Relaxed structures from a DFT study of these cases:
- a 2-atom Mn cluster on bare NiAl(110)
- a single Mn adatom on bare NiAl(110)
- a 3-atom Mn cluster on bare NiAl(110)
- a 4-atom Mn cluster on bare NiAl(110)
- a 5-atom Mn cluster on bare NiAl(110)
- a 6-atom Mn cluster on bare NiAl(110)

They can include metastable forms and reference structures, such as a clean host or a free molecule. Learned potentials proposed many of the starting structures, and made any amorphous part.

A slab (Al32Mn5Ni32, net moment 4.2 μB), relaxed in r2SCAN+rVV10 with the first 32 atoms held:
69
Lattice="11.4299 0 0 -5.7149 8.0822 0 0 0 24.6" pbc="T T F"
Al 1.429 0 2
Al 4.286 0 2
Al 7.144 0 2
Al 10.001 0 2
Ni 0 2.021 2
Ni 2.858 2.021 2
Ni 5.715 2.021 2
Ni 8.572 2.021 2
Al -1.429 4.041 2
Al 1.429 4.041 2
Al 4.286 4.041 2
Al 7.144 4.041 2
Ni -2.858 6.062 2
Ni 0 6.062 2
Ni 2.858 6.062 2
Ni 5.715 6.062 2
Ni 0 0 4.021
Ni 2.858 0 4.021
Ni 5.715 0 4.021
Ni 8.572 0 4.021
Al -1.429 2.021 4.021
Al 1.429 2.021 4.021
Al 4.286 2.021 4.021
Al 7.144 2.021 4.021
Ni -2.858 4.041 4.021
Ni 0 4.041 4.021
Ni 2.858 4.041 4.021
Ni 5.715 4.041 4.021
Al -4.286 6.062 4.021
Al -1.429 6.062 4.021
Al 1.429 6.062 4.021
Al 4.286 6.062 4.021
Ni 0.015 2.013 6
Ni 2.88 2.007 6.009
Ni 5.693 2 6.018
Ni 8.555 2.011 6.001
Al -1.432 4.036 6.037
Al 1.437 4.046 6.027
Al 4.29 4.043 6.034
Al 7.14 4.039 6.042
Ni -2.857 6.047 6.045
Ni -0.01 6.051 6.042
Ni 5.723 6.063 6.042
Al -4.276 8.068 6.037
Al -1.437 8.064 6.041
Al 4.283 8.069 6.031
Ni 2.857 6.069 6.056
Al 1.424 8.066 6.052
Al -1.415 2.004 7.963
Al 7.091 2.037 8.017
Al 1.477 2.05 8.001
Ni 0.011 4.041 7.988
Ni 2.889 4.036 7.95
Ni 5.687 4.028 7.958
Ni 8.575 4.015 8.02
Ni 5.728 8.022 8.009
Ni -2.87 8.053 8.022
Ni -0.032 8.052 8.009
Al 1.414 6.016 8.144
Ni 2.866 8.029 8.067
Al 4.277 1.998 8.159
Al -1.436 6.042 8.175
Al 4.296 6.019 8.171
Al 7.156 6.01 8.164
Mn 7.105 0.198 10
Mn 1.36 0.313 10.036
Mn 10.018 0.337 10.094
Mn -0.06 2.797 10.131
Mn 8.563 2.641 10.178

A slab (Al32Mn5Ni32, net moment 5.6 μB), relaxed in r2SCAN+rVV10 with the first 32 atoms held:
69
Lattice="11.4299 0 0 -5.7149 8.0822 0 0 0 24.6" pbc="T T F"
Al 1.429 0 2
Al 4.286 0 2
Al 7.144 0 2
Al 10.001 0 2
Ni 0 2.021 2
Ni 2.858 2.021 2
Ni 5.715 2.021 2
Ni 8.572 2.021 2
Al -1.429 4.041 2
Al 1.429 4.041 2
Al 4.286 4.041 2
Al 7.144 4.041 2
Ni -2.858 6.062 2
Ni 0 6.062 2
Ni 2.858 6.062 2
Ni 5.715 6.062 2
Ni 0 0 4.021
Ni 2.858 0 4.021
Ni 5.715 0 4.021
Ni 8.572 0 4.021
Al -1.429 2.021 4.021
Al 1.429 2.021 4.021
Al 4.286 2.021 4.021
Al 7.144 2.021 4.021
Ni -2.858 4.041 4.021
Ni 0 4.041 4.021
Ni 2.858 4.041 4.021
Ni 5.715 4.041 4.021
Al -4.286 6.062 4.021
Al -1.429 6.062 4.021
Al 1.429 6.062 4.021
Al 4.286 6.062 4.021
Ni 0.017 2 6.029
Ni 2.834 2.008 6.013
Ni 5.697 2.017 5.999
Ni 8.596 2.012 6.011
Al -1.423 4.04 6.042
Al 1.424 4.042 6.034
Al 4.275 4.045 6.027
Al 7.145 4.038 6.031
Ni -2.856 6.051 6.043
Ni -0.007 6.066 6.04
Ni 2.856 6.067 6.047
Ni 5.722 6.051 6.041
Al -4.276 8.065 6.044
Al -1.437 8.07 6.045
Al 1.428 8.072 6.021
Al 4.294 8.068 6.042
Al -1.382 2.04 8.05
Al 7.137 2.011 7.955
Al 4.242 2.051 8.007
Ni 0.026 4.029 7.959
Ni 2.824 4.035 7.952
Ni 5.7 4.046 7.983
Ni 8.565 4.035 8.002
Ni 0.01 8.027 8.017
Ni 2.844 8.018 8.014
Ni 5.733 8.037 7.998
Ni -2.841 8.058 8.033
Al 4.293 6.019 8.143
Al 1.433 1.993 8.159
Al -1.437 6.016 8.168
Al 1.419 6.017 8.171
Al 7.151 6.046 8.172
Mn 4.405 0.309 10.044
Mn 10.034 0.251 10.008
Mn 7.212 0.381 10.088
Mn 5.809 2.818 10.123
Mn 8.604 2.731 10.163

A slab (Al32Mn5Ni32, net moment 15 μB), relaxed in r2SCAN+rVV10 with the first 32 atoms held:
69
Lattice="11.4299 0 0 -5.7149 8.0822 0 0 0 24.6" pbc="T T F"
Al 1.429 0 2
Al 4.286 0 2
Al 7.144 0 2
Al 10.001 0 2
Ni 0 2.021 2
Ni 2.858 2.021 2
Ni 5.715 2.021 2
Ni 8.572 2.021 2
Al -1.429 4.041 2
Al 1.429 4.041 2
Al 4.286 4.041 2
Al 7.144 4.041 2
Ni -2.858 6.062 2
Ni 0 6.062 2
Ni 2.858 6.062 2
Ni 5.715 6.062 2
Ni 0 0 4.021
Ni 2.858 0 4.021
Ni 5.715 0 4.021
Ni 8.572 0 4.021
Al -1.429 2.021 4.021
Al 1.429 2.021 4.021
Al 4.286 2.021 4.021
Al 7.144 2.021 4.021
Ni -2.858 4.041 4.021
Ni 0 4.041 4.021
Ni 2.858 4.041 4.021
Ni 5.715 4.041 4.021
Al -4.286 6.062 4.021
Al -1.429 6.062 4.021
Al 1.429 6.062 4.021
Al 4.286 6.062 4.021
Al 4.294 0.003 6.013
Al 7.134 0.003 6.012
Ni 2.858 2.021 6.032
Ni 8.572 2.021 6.032
Al -1.419 4.039 6.012
Al 1.421 4.039 6.013
Ni -2.846 6.061 6.026
Ni 0 6.062 6.026
Ni 2.846 6.063 6.026
Ni 5.715 6.062 6.007
Al 1.417 0.002 6.052
Al 10.014 0.003 6.052
Ni 0.001 2.013 6.054
Ni 5.714 2.029 6.054
Al 4.298 4.04 6.052
Al 7.132 4.039 6.052
Ni 0 4.061 7.934
Ni 0 8.063 7.934
Ni 2.9 0.011 7.968
Ni 8.527 0.012 7.966
Ni -2.812 4.03 7.966
Ni 2.815 4.031 7.968
Al -4.236 6.062 8.03
Al 4.236 6.062 8.03
Ni 0.001 0.012 8.146
Al 4.279 1.98 8.127
Al 7.151 1.981 8.127
Al -1.435 2.06 8.127
Al 1.436 2.062 8.127
Ni 5.715 4.03 8.146
Al -1.426 6.063 8.15
Al 1.426 6.061 8.149
Mn 4.059 4.089 10.027
Mn 7.375 4.092 10.027
Mn -4.06 8.035 10.027
Mn 4.055 8.032 10.026
Mn 5.715 6.062 10.213

A slab (Al32Mn5Ni32, net moment 4.4 μB), relaxed in r2SCAN+rVV10 with the first 32 atoms held:
69
Lattice="11.4299 0 0 -5.7149 8.0822 0 0 0 24.6" pbc="T T F"
Al 1.429 0 2
Al 4.286 0 2
Al 7.144 0 2
Al 10.001 0 2
Ni 0 2.021 2
Ni 2.858 2.021 2
Ni 5.715 2.021 2
Ni 8.572 2.021 2
Al -1.429 4.041 2
Al 1.429 4.041 2
Al 4.286 4.041 2
Al 7.144 4.041 2
Ni -2.858 6.062 2
Ni 0 6.062 2
Ni 2.858 6.062 2
Ni 5.715 6.062 2
Ni 0 0 4.021
Ni 2.858 0 4.021
Ni 5.715 0 4.021
Ni 8.572 0 4.021
Al -1.429 2.021 4.021
Al 1.429 2.021 4.021
Al 4.286 2.021 4.021
Al 7.144 2.021 4.021
Ni -2.858 4.041 4.021
Ni 0 4.041 4.021
Ni 2.858 4.041 4.021
Ni 5.715 4.041 4.021
Al -4.286 6.062 4.021
Al -1.429 6.062 4.021
Al 1.429 6.062 4.021
Al 4.286 6.062 4.021
Ni 0.038 2.019 6.02
Ni 2.857 1.996 6.032
Ni 5.677 2.018 6.018
Ni 8.573 2.044 6.041
Al -1.411 4.042 6.035
Al 1.46 4.042 6.007
Al 4.255 4.042 6.007
Al 7.125 4.041 6.035
Ni -2.858 6.039 6.041
Ni 0.038 6.065 6.018
Ni 2.858 6.087 6.032
Ni 5.676 6.064 6.02
Al 7.155 0.016 6.061
Al 9.991 0.016 6.06
Al -4.276 8.067 6.059
Al -1.44 8.067 6.06
Ni 2.858 4.042 7.949
Ni 0 0.001 7.965
Ni 5.715 0.001 7.968
Al -1.343 2.028 8.047
Al 7.06 2.028 8.047
Ni -2.858 4.042 8.016
Ni 0.106 4.043 7.956
Ni 5.609 4.04 7.957
Al -1.345 6.055 8.046
Al 7.059 6.055 8.047
Ni 8.572 0.068 8.083
Ni -2.857 8.016 8.083
Al 1.459 2.002 8.157
Al 4.255 2.002 8.158
Al 1.46 6.082 8.158
Al 4.256 6.082 8.157
Mn -1.264 4.045 9.975
Mn 6.979 4.04 9.976
Mn 8.573 1.719 10.188
Mn -2.858 6.368 10.188
Mn -2.857 4.043 11.968

A slab (Al32Mn5Ni32, net moment 14.8 μB), relaxed in RPBE with the first 32 atoms held:
69
Lattice="11.4299 0 0 -5.7149 8.0822 0 0 0 24.6" pbc="T T F"
Al 1.429 0 2
Al 4.286 0 2
Al 7.144 0 2
Al 10.001 0 2
Ni 0 2.021 2
Ni 2.858 2.021 2
Ni 5.715 2.021 2
Ni 8.572 2.021 2
Al -1.429 4.041 2
Al 1.429 4.041 2
Al 4.286 4.041 2
Al 7.144 4.041 2
Ni -2.858 6.062 2
Ni 0 6.062 2
Ni 2.858 6.062 2
Ni 5.715 6.062 2
Ni 0 0 4.021
Ni 2.858 0 4.021
Ni 5.715 0 4.021
Ni 8.572 0 4.021
Al -1.429 2.021 4.021
Al 1.429 2.021 4.021
Al 4.286 2.021 4.021
Al 7.144 2.021 4.021
Ni -2.858 4.041 4.021
Ni 0 4.041 4.021
Ni 2.858 4.041 4.021
Ni 5.715 4.041 4.021
Al -4.286 6.062 4.021
Al -1.429 6.062 4.021
Al 1.429 6.062 4.021
Al 4.286 6.062 4.021
Al 1.425 0.005 6.131
Al 4.299 0.01 6.094
Al 7.131 0.01 6.094
Al 10.005 0.005 6.131
Ni 0 2.003 6.139
Ni 2.858 2.021 6.119
Ni 5.715 2.038 6.139
Ni 8.572 2.021 6.119
Al -1.417 4.032 6.094
Al 1.416 4.032 6.094
Al 4.29 4.036 6.132
Al 7.139 4.036 6.132
Ni -2.83 6.062 6.077
Ni 0 6.062 6.093
Ni 2.83 6.062 6.077
Ni 5.715 6.062 6.052
Ni 2.927 0.021 8.124
Ni 5.715 0 8.093
Ni 8.504 0.021 8.124
Ni -2.788 4.021 8.124
Ni 0 4.042 8.093
Ni 2.788 4.021 8.124
Al -4.203 6.062 8.095
Al 4.203 6.062 8.096
Ni 0 0.001 8.311
Al -1.431 2.025 8.315
Al 1.431 2.024 8.315
Al 4.284 2.018 8.315
Al 7.146 2.017 8.315
Ni 5.715 4.041 8.311
Al -1.41 6.062 8.317
Al 1.41 6.062 8.317
Mn 5.715 6.062 10.066
Mn 4.053 4.301 10.235
Mn 7.377 4.301 10.235
Mn -4.053 7.822 10.235
Mn 4.054 7.823 10.235

A slab (Al32Mn5Ni32, net moment 4.3 μB), relaxed in RPBE with the first 32 atoms held:
69
Lattice="11.4299 0 0 -5.7149 8.0822 0 0 0 24.6" pbc="T T F"
Al 1.429 0 2
Al 4.286 0 2
Al 7.144 0 2
Al 10.001 0 2
Ni 0 2.021 2
Ni 2.858 2.021 2
Ni 5.715 2.021 2
Ni 8.572 2.021 2
Al -1.429 4.041 2
Al 1.429 4.041 2
Al 4.286 4.041 2
Al 7.144 4.041 2
Ni -2.858 6.062 2
Ni 0 6.062 2
Ni 2.858 6.062 2
Ni 5.715 6.062 2
Ni 0 0 4.021
Ni 2.858 0 4.021
Ni 5.715 0 4.021
Ni 8.572 0 4.021
Al -1.429 2.021 4.021
Al 1.429 2.021 4.021
Al 4.286 2.021 4.021
Al 7.144 2.021 4.021
Ni -2.858 4.041 4.021
Ni 0 4.041 4.021
Ni 2.858 4.041 4.021
Ni 5.715 4.041 4.021
Al -4.286 6.062 4.021
Al -1.429 6.062 4.021
Al 1.429 6.062 4.021
Al 4.286 6.062 4.021
Al 7.156 0.017 6.145
Al 9.988 0.017 6.145
Ni 0.034 2.015 6.084
Ni 2.858 1.999 6.086
Ni 5.681 2.015 6.083
Ni 8.572 2.045 6.108
Al -1.401 4.041 6.102
Al 1.454 4.041 6.085
Al 4.261 4.042 6.085
Al 7.116 4.042 6.102
Ni -2.857 6.038 6.108
Ni 0.034 6.067 6.083
Ni 2.857 6.084 6.086
Ni 5.681 6.068 6.084
Al -4.273 8.066 6.145
Al -1.441 8.066 6.145
Ni 0 0.001 8.115
Ni 5.715 0.001 8.115
Ni -2.857 4.041 8.11
Ni 0.107 4.041 8.119
Ni 2.858 4.042 8.084
Ni 5.609 4.042 8.119
Al -1.346 2.034 8.194
Al 7.061 2.034 8.194
Al -1.346 6.049 8.194
Al 7.062 6.049 8.194
Ni 8.572 0.073 8.262
Al 1.466 1.998 8.299
Al 4.25 1.998 8.3
Al 1.465 6.085 8.299
Al 4.25 6.086 8.299
Ni -2.857 8.01 8.262
Mn -1.356 4.042 10.144
Mn 7.071 4.042 10.145
Mn 8.572 1.803 10.368
Mn -2.857 6.282 10.368
Mn -2.857 4.043 12.14

A slab (Al32Mn6Ni32, net moment 9.4 μB), relaxed in r2SCAN+rVV10 with the first 32 atoms held:
70
Lattice="11.4299 0 0 -5.7149 8.0822 0 0 0 24.6" pbc="T T F"
Al 1.429 0 2
Al 4.286 0 2
Al 7.144 0 2
Al 10.001 0 2
Ni 0 2.021 2
Ni 2.858 2.021 2
Ni 5.715 2.021 2
Ni 8.572 2.021 2
Al -1.429 4.041 2
Al 1.429 4.041 2
Al 4.286 4.041 2
Al 7.144 4.041 2
Ni -2.858 6.062 2
Ni 0 6.062 2
Ni 2.858 6.062 2
Ni 5.715 6.062 2
Ni 0 0 4.021
Ni 2.858 0 4.021
Ni 5.715 0 4.021
Ni 8.572 0 4.021
Al -1.429 2.021 4.021
Al 1.429 2.021 4.021
Al 4.286 2.021 4.021
Al 7.144 2.021 4.021
Ni -2.858 4.041 4.021
Ni 0 4.041 4.021
Ni 2.858 4.041 4.021
Ni 5.715 4.041 4.021
Al -4.286 6.062 4.021
Al -1.429 6.062 4.021
Al 1.429 6.062 4.021
Al 4.286 6.062 4.021
Ni -0.007 2.023 6.011
Ni 2.86 2.024 5.998
Ni 5.731 2.014 6.031
Ni 8.551 2.03 6.022
Al -1.441 4.053 6.034
Al 1.441 4.053 6.04
Al 7.134 4.05 6.037
Ni 0.002 6.061 6.047
Al -1.45 8.07 6.043
Al 1.46 8.072 5.991
Al 4.288 8.076 6.04
Al 4.288 4.047 6.055
Ni -2.872 6.065 6.064
Ni 2.871 6.051 6.067
Ni 5.717 6.068 6.055
Al -4.28 8.077 6.065
Ni 0.086 8.076 7.904
Al 1.415 2.028 7.982
Al 4.299 2.001 8.008
Al 9.943 1.995 8.013
Ni -0.015 4.069 7.996
Ni 5.727 4.056 8.023
Ni 8.551 4.052 8.013
Ni 2.829 8.078 7.963
Ni 5.693 8.08 8.029
Ni 2.865 4.082 8.103
Ni -2.851 8.08 8.109
Al 7.13 2.038 8.183
Al -4.289 6.065 8.193
Al -1.434 6.079 8.15
Al 1.418 6.079 8.17
Al 4.299 6.089 8.175
Mn -1.409 3.798 10.032
Mn 4.89 0.19 10.051
Mn 4.333 3.709 10.056
Mn 1.336 3.81 10.107
Mn -0.025 1.333 10.166
Mn 2.693 1.536 10.245

A slab (Al32Mn6Ni32, net moment 0.3 μB), relaxed in r2SCAN+rVV10 with the first 32 atoms held:
70
Lattice="11.4299 0 0 -5.7149 8.0822 0 0 0 24.6" pbc="T T F"
Al 1.429 0 2
Al 4.286 0 2
Al 7.144 0 2
Al 10.001 0 2
Ni 0 2.021 2
Ni 2.858 2.021 2
Ni 5.715 2.021 2
Ni 8.572 2.021 2
Al -1.429 4.041 2
Al 1.429 4.041 2
Al 4.286 4.041 2
Al 7.144 4.041 2
Ni -2.858 6.062 2
Ni 0 6.062 2
Ni 2.858 6.062 2
Ni 5.715 6.062 2
Ni 0 0 4.021
Ni 2.858 0 4.021
Ni 5.715 0 4.021
Ni 8.572 0 4.021
Al -1.429 2.021 4.021
Al 1.429 2.021 4.021
Al 4.286 2.021 4.021
Al 7.144 2.021 4.021
Ni -2.858 4.041 4.021
Ni 0 4.041 4.021
Ni 2.858 4.041 4.021
Ni 5.715 4.041 4.021
Al -4.286 6.062 4.021
Al -1.429 6.062 4.021
Al 1.429 6.062 4.021
Al 4.286 6.062 4.021
Al 1.436 0.01 6.034
Al 4.288 0.009 6.046
Al 7.152 0.007 6.041
Al 9.982 0.005 6.018
Al -1.439 4.027 6.04
Al 1.433 4.026 6.042
Al 4.286 4.027 6.045
Al 7.143 4.032 6.044
Ni 2.878 6.049 6.03
Ni -2.852 6.063 5.987
Ni 0.012 6.059 6.006
Ni 5.693 6.062 6.032
Ni -0.006 2.02 6.05
Ni 2.861 2.015 6.059
Ni 5.719 2.016 6.054
Ni 8.567 2.025 6.067
Ni 2.858 0.008 8.031
Ni 5.732 0.011 8.014
Ni 11.379 0.006 7.951
Ni -0.005 4.004 8.023
Ni 2.847 4.014 8.031
Ni 5.71 4.012 8.008
Al -4.273 6.074 7.973
Al -1.42 6.061 7.974
Al 1.471 6.088 8.01
Ni 2.888 8.078 7.982
Ni 8.564 3.994 8.072
Al 1.423 1.984 8.174
Al 4.281 2.014 8.185
Al 7.137 1.994 8.184
Al 10.007 1.999 8.18
Al 4.287 6.02 8.17
Mn 1.342 4.336 10.044
Mn -1.469 4.387 10.107
Mn 7.004 4.466 10.056
Mn -0.019 6.815 10.148
Mn -2.772 6.721 10.208
Mn 6.068 7.276 10.159

A slab (Al32Mn6Ni32, net moment 1.2 μB), relaxed in r2SCAN+rVV10 with the first 32 atoms held:
70
Lattice="11.4299 0 0 -5.7149 8.0822 0 0 0 24.6" pbc="T T F"
Al 1.429 0 2
Al 4.286 0 2
Al 7.144 0 2
Al 10.001 0 2
Ni 0 2.021 2
Ni 2.858 2.021 2
Ni 5.715 2.021 2
Ni 8.572 2.021 2
Al -1.429 4.041 2
Al 1.429 4.041 2
Al 4.286 4.041 2
Al 7.144 4.041 2
Ni -2.858 6.062 2
Ni 0 6.062 2
Ni 2.858 6.062 2
Ni 5.715 6.062 2
Ni 0 0 4.021
Ni 2.858 0 4.021
Ni 5.715 0 4.021
Ni 8.572 0 4.021
Al -1.429 2.021 4.021
Al 1.429 2.021 4.021
Al 4.286 2.021 4.021
Al 7.144 2.021 4.021
Ni -2.858 4.041 4.021
Ni 0 4.041 4.021
Ni 2.858 4.041 4.021
Ni 5.715 4.041 4.021
Al -4.286 6.062 4.021
Al -1.429 6.062 4.021
Al 1.429 6.062 4.021
Al 4.286 6.062 4.021
Al 1.434 0.011 6.036
Al 4.286 0.013 6.035
Al 7.14 0.012 6.036
Al 10 0.006 6.029
Ni 2.849 2.034 6.039
Ni 5.725 2.032 6.038
Al 1.406 4.037 6.035
Al 4.288 4.035 6.023
Al 7.165 4.037 6.036
Ni -2.835 6.057 6.029
Ni -0.021 6.059 6.028
Ni 2.844 6.06 6.018
Ni 5.728 6.061 6.015
Ni -0.01 2.022 6.051
Ni 8.581 2.022 6.051
Al -1.428 4.036 6.077
Ni -0.013 0.024 7.994
Ni 2.881 0.008 7.96
Ni 5.689 0.006 7.956
Ni 8.586 0.021 7.997
Ni 2.84 4.017 7.993
Ni 5.735 4.015 7.995
Al -4.241 6.106 8.034
Al 1.384 6.105 8.036
Al 4.29 6.061 8.009
Al 4.287 1.99 8.138
Ni 0.032 4.036 8.062
Ni 8.543 4.039 8.063
Al -1.43 2.042 8.189
Al 1.424 1.994 8.162
Al 7.148 1.993 8.162
Al -1.427 6.052 8.174
Mn 4.283 4.192 9.983
Mn 1.591 4.357 10.12
Mn 6.974 4.367 10.121
Mn 2.859 6.859 10.147
Mn 5.733 6.879 10.147
Mn 4.317 5.622 11.988

A slab (Al32Mn6Ni32, net moment 8.9 μB), relaxed in r2SCAN+rVV10 with the first 32 atoms held:
70
Lattice="11.4299 0 0 -5.7149 8.0822 0 0 0 24.6" pbc="T T F"
Al 1.429 0 2
Al 4.286 0 2
Al 7.144 0 2
Al 10.001 0 2
Ni 0 2.021 2
Ni 2.858 2.021 2
Ni 5.715 2.021 2
Ni 8.572 2.021 2
Al -1.429 4.041 2
Al 1.429 4.041 2
Al 4.286 4.041 2
Al 7.144 4.041 2
Ni -2.858 6.062 2
Ni 0 6.062 2
Ni 2.858 6.062 2
Ni 5.715 6.062 2
Ni 0 0 4.021
Ni 2.858 0 4.021
Ni 5.715 0 4.021
Ni 8.572 0 4.021
Al -1.429 2.021 4.021
Al 1.429 2.021 4.021
Al 4.286 2.021 4.021
Al 7.144 2.021 4.021
Ni -2.858 4.041 4.021
Ni 0 4.041 4.021
Ni 2.858 4.041 4.021
Ni 5.715 4.041 4.021
Al -4.286 6.062 4.021
Al -1.429 6.062 4.021
Al 1.429 6.062 4.021
Al 4.286 6.062 4.021
Ni -0.011 2.022 6.002
Ni 2.868 2.025 5.988
Ni 5.733 2.017 6.03
Ni 8.548 2.027 6.012
Al 7.139 4.05 6.033
Al -1.444 4.051 6.025
Al 1.443 4.051 6.036
Ni -0.005 6.06 6.035
Ni 5.72 6.069 6.044
Al 1.455 8.071 5.991
Al 4.288 8.076 6.032
Al 1.438 -0.001 6.065
Al 4.287 4.046 6.056
Ni 2.871 6.05 6.062
Ni -2.872 6.068 6.061
Al -1.452 8.076 6.051
Ni 0.081 8.075 7.909
Ni 2.826 8.077 7.942
Ni 11.403 0.004 8.017
Al 1.414 2.034 7.961
Al 4.313 2.012 8.012
Al 9.944 1.99 8.01
Ni -2.864 4.05 8.001
Ni -0.028 4.072 7.983
Ni 5.744 4.06 8.007
Ni 2.861 0.006 8.133
Ni 2.858 4.077 8.109
Al -1.437 6.069 8.148
Al 7.139 2.035 8.166
Al 1.418 6.081 8.155
Al 4.3 6.092 8.156
Al 7.135 6.069 8.18
Mn 4.769 0.09 10.016
Mn -1.418 3.803 10.039
Mn 4.375 3.801 10.048
Mn 1.318 3.864 10.104
Mn 0.03 1.327 10.157
Mn 2.733 1.68 10.208

A slab (Al32Mn6Ni32, net moment 0.4 μB), relaxed in r2SCAN+rVV10 with the first 32 atoms held:
70
Lattice="11.4299 0 0 -5.7149 8.0822 0 0 0 24.6" pbc="T T F"
Al 1.429 0 2
Al 4.286 0 2
Al 7.144 0 2
Al 10.001 0 2
Ni 0 2.021 2
Ni 2.858 2.021 2
Ni 5.715 2.021 2
Ni 8.572 2.021 2
Al -1.429 4.041 2
Al 1.429 4.041 2
Al 4.286 4.041 2
Al 7.144 4.041 2
Ni -2.858 6.062 2
Ni 0 6.062 2
Ni 2.858 6.062 2
Ni 5.715 6.062 2
Ni 0 0 4.021
Ni 2.858 0 4.021
Ni 5.715 0 4.021
Ni 8.572 0 4.021
Al -1.429 2.021 4.021
Al 1.429 2.021 4.021
Al 4.286 2.021 4.021
Al 7.144 2.021 4.021
Ni -2.858 4.041 4.021
Ni 0 4.041 4.021
Ni 2.858 4.041 4.021
Ni 5.715 4.041 4.021
Al -4.286 6.062 4.021
Al -1.429 6.062 4.021
Al 1.429 6.062 4.021
Al 4.286 6.062 4.021
Al 1.438 0.007 6.032
Al 4.287 0.005 6.045
Al 7.151 0.004 6.035
Al 9.98 0.005 6.01
Ni -0.004 2.021 6.042
Ni 5.717 2.016 6.048
Al -1.441 4.03 6.037
Al 1.434 4.027 6.041
Al 4.285 4.029 6.045
Al 7.143 4.035 6.043
Ni 2.88 6.049 6.022
Ni -2.855 6.062 5.981
Ni 0.017 6.058 6.004
Ni 5.691 6.062 6.027
Ni 2.861 2.015 6.057
Ni 8.564 2.025 6.059
Ni 11.374 0.013 7.932
Ni 2.859 0.013 8.033
Ni 5.739 0.007 8.004
Ni 8.606 -0.001 7.963
Ni -0.006 4 8.015
Ni 2.84 4.015 8.026
Ni 5.708 4.009 8.002
Al -4.27 6.077 7.966
Al -1.42 6.059 7.962
Al 1.48 6.089 8.008
Ni 8.564 3.988 8.071
Al 1.424 1.983 8.178
Al 4.286 2.011 8.179
Al 7.136 1.993 8.178
Al 10.005 1.999 8.172
Al 4.294 6.025 8.162
Mn 1.33 4.316 10.05
Mn -1.481 4.382 10.109
Mn 6.986 4.485 10.062
Mn -0.032 6.82 10.14
Mn 6.106 7.377 10.144
Mn -2.771 6.715 10.195

A slab (Al32Mn6Ni32, net moment 1.4 μB), relaxed in r2SCAN+rVV10 with the first 32 atoms held:
70
Lattice="11.4299 0 0 -5.7149 8.0822 0 0 0 24.6" pbc="T T F"
Al 1.429 0 2
Al 4.286 0 2
Al 7.144 0 2
Al 10.001 0 2
Ni 0 2.021 2
Ni 2.858 2.021 2
Ni 5.715 2.021 2
Ni 8.572 2.021 2
Al -1.429 4.041 2
Al 1.429 4.041 2
Al 4.286 4.041 2
Al 7.144 4.041 2
Ni -2.858 6.062 2
Ni 0 6.062 2
Ni 2.858 6.062 2
Ni 5.715 6.062 2
Ni 0 0 4.021
Ni 2.858 0 4.021
Ni 5.715 0 4.021
Ni 8.572 0 4.021
Al -1.429 2.021 4.021
Al 1.429 2.021 4.021
Al 4.286 2.021 4.021
Al 7.144 2.021 4.021
Ni -2.858 4.041 4.021
Ni 0 4.041 4.021
Ni 2.858 4.041 4.021
Ni 5.715 4.041 4.021
Al -4.286 6.062 4.021
Al -1.429 6.062 4.021
Al 1.429 6.062 4.021
Al 4.286 6.062 4.021
Al 1.434 0.012 6.035
Al 4.286 0.013 6.034
Al 7.139 0.012 6.036
Al 10 0.005 6.028
Ni -0.01 2.022 6.048
Ni 2.849 2.034 6.035
Ni 5.725 2.033 6.035
Ni 8.582 2.023 6.048
Al 1.407 4.038 6.035
Al 4.287 4.036 6.022
Al 7.165 4.037 6.035
Ni -2.835 6.057 6.026
Ni -0.022 6.058 6.025
Ni 2.844 6.06 6.015
Ni 5.729 6.061 6.013
Al -1.429 4.037 6.077
Ni -0.012 0.026 7.989
Ni 2.881 0.009 7.956
Ni 5.689 0.008 7.954
Ni 8.586 0.024 7.993
Ni 2.84 4.019 7.99
Ni 5.734 4.016 7.993
Al -4.241 6.107 8.028
Al 1.384 6.107 8.031
Al 4.29 6.063 8.005
Al 4.287 1.99 8.134
Ni 0.031 4.038 8.06
Ni 8.542 4.04 8.061
Al -1.43 2.043 8.186
Al 1.424 1.995 8.158
Al 7.148 1.994 8.158
Al -1.428 6.053 8.169
Mn 4.283 4.192 9.978
Mn 1.593 4.358 10.112
Mn 6.971 4.369 10.116
Mn 2.855 6.869 10.141
Mn 5.735 6.89 10.138
Mn 4.32 5.631 11.972

A slab (Al32Mn6Ni32, net moment 21.5 μB), relaxed in r2SCAN+rVV10 with the first 32 atoms held:
70
Lattice="11.4299 0 0 -5.7149 8.0822 0 0 0 24.6" pbc="T T F"
Al 1.429 0 2
Al 4.286 0 2
Al 7.144 0 2
Al 10.001 0 2
Ni 0 2.021 2
Ni 2.858 2.021 2
Ni 5.715 2.021 2
Ni 8.572 2.021 2
Al -1.429 4.041 2
Al 1.429 4.041 2
Al 4.286 4.041 2
Al 7.144 4.041 2
Ni -2.858 6.062 2
Ni 0 6.062 2
Ni 2.858 6.062 2
Ni 5.715 6.062 2
Ni 0 0 4.021
Ni 2.858 0 4.021
Ni 5.715 0 4.021
Ni 8.572 0 4.021
Al -1.429 2.021 4.021
Al 1.429 2.021 4.021
Al 4.286 2.021 4.021
Al 7.144 2.021 4.021
Ni -2.858 4.041 4.021
Ni 0 4.041 4.021
Ni 2.858 4.041 4.021
Ni 5.715 4.041 4.021
Al -4.286 6.062 4.021
Al -1.429 6.062 4.021
Al 1.429 6.062 4.021
Al 4.286 6.062 4.021
Ni 0.048 2.021 6.013
Ni 2.858 2.021 6.023
Ni 5.667 2.021 6.013
Ni 8.572 2.021 6.014
Al -1.427 4.044 6.046
Al 7.143 4.044 6.046
Al 1.448 4.054 6.015
Al 4.267 4.055 6.015
Ni 0 6.062 6.038
Ni 5.715 6.062 6.037
Al -4.267 8.069 6.015
Al -1.448 8.07 6.016
Al 1.428 8.08 6.047
Al 4.287 8.08 6.046
Ni -2.857 6.034 6.079
Ni 2.857 6.09 6.079
Al -1.311 2.021 7.965
Al 7.026 2.021 7.966
Ni 2.857 4.046 7.95
Ni 0.072 4.066 7.972
Ni 5.643 4.067 7.972
Ni -5.644 8.057 7.971
Ni -2.857 8.078 7.95
Ni -0.071 8.058 7.972
Ni 8.573 0.024 8.107
Al 1.456 2.021 8.149
Al 4.259 2.021 8.149
Ni 8.572 4.019 8.107
Al -1.421 6.068 8.155
Al 1.422 6.057 8.155
Al 4.293 6.057 8.155
Al 7.137 6.068 8.154
Mn 8.573 2.021 9.838
Mn 6.902 0.205 10.041
Mn 10.243 0.207 10.041
Mn -1.186 3.837 10.041
Mn 6.901 3.837 10.041
Mn 8.577 1.986 12.075
